Calculated properties

- tetragonal intermetallic Nb₆Ni₇Ga₆ in P4̄m2, tetragonal: DFT (PBE) energy of formation -0.3 eV/atom
- tetragonal bismuth vanadium oxide Bi₂VO₅ in I4mm, tetragonal: r2SCAN+rVV10 energy of formation -1.8 eV/atom
- YTa2B3 in Cmcm, no spin: DFT (PBE) energy of formation -0.7 eV/atom
- monoclinic barium europium bismuth oxide Ba₂EuBiO₆ in C2/m, monoclinic: DFT (r2SCAN) energy of formation -2.5 eV/atom